First-principles data

gibbsite Al(OH)3 (space group P21/c) was studied in r2SCAN+rVV10, where its effective mass of electrons at an angle of 16° to the normal of the (100) plane equals 0.49 m₀ and its effective electron mass m*e (⊥ to that direction) equals 0.47 m₀.
Within r2SCAN, monoclinic Er1 H1 O5 S1 (space group P21/c) is found to have a me* (4° from [100]) of 1.0 m₀, a me* (4° from c*) of 1.2 m₀ and an electron effective mass me* along the b direction of 1.7 m₀.
tetragonal Ba2 S2 Te2 Zr1 (space group I4/mmm) was studied in r2SCAN+rVV10, where its mn* parallel to the (001) plane equals 0.21 m₀.
Within r2SCAN, monoclinic F4 Np1 O2 Tl2 (space group C2/m) is found to have an electron effective mass me* along the b direction of 9.7 m₀.